We ran PBEsol on Ge1 N2 V3 in P63/mmc and found that its atomic volume is 10.4 Å³ per atom.